r2SCAN-D4//ωB97X-D3(BJ) gives dissociative electron attachment to gas-phase NbCl$_{5}$(NH$_{3}$) producing NbCl$_{5}$⁻ and NH$_{3}$ (remark: not checked against measurements) a thermochemical threshold E$_{th}$(0 K) of -1.91 eV.
ωB97M-V//ωB97X-D3(BJ) predicts that the Cl⁻ + GeFCl⁺ ion-pair channel of gas-phase GeFCl$_{2}$ under electron impact (remark: not checked against measurements) has a thermochemical threshold E$_{th}$(0 K) of 8.88 eV.
B2GP-PLYP-D3(BJ)//ωB97X-D3(BJ) predicts that the gas-phase dissociative electron attachment e⁻ + i-C3F7CN → (CF3)2CCN + F⁻ (parent molecule: heptafluoroisobutyronitrile) (remark: not checked against measurements) has a thermochemical threshold E$_{th}$(0 K) of 0.75 eV.
PBE0-D3(BJ)//ωB97X-D3(BJ) gives the gas-phase ion-pair formation e⁻ + WCl(OH) → W(OH)⁺ + Cl⁻ + e⁻ (remark: not checked against measurements; a ground state's spin is unsure) a thermochemical threshold E$_{th}$(0 K) of 8.47 eV.